compound; case; functional; remark; quadrupole coupling C_Q of ⁷¹Ga [MHz]
InGaZnO4 in a low-density amorphous state at 4.75 g/cm³; Ga atom (bonded to 4 O at 1.82 to 1.94 Å), non-defective cell, melt-quench realization 4; r²SCAN with semicore states; "such values missed their lab check; a learned potential made the glass; the sign means little, as η is near 1"; -22.4